LDA gives a neutral Mo vacancy (site 1 of 2) in hexagonal Mo3Se8W (P-6m2) (36-atom supercell) (remark: doubtful: the moment doesn't fit the electron count, so bands are partly filled on this k-mesh) a net spin magnetisation per cell of 0.698 Bohr magnetons and a highest spin magnetic moment among all atomic sites of 0.141 Bohr magnetons.
GGA-PBE gives orthorhombic Hf2N5Ti3(001) surface (Immm) (7.6-Å-thick slab) a vacuum work function of 3.00 eV.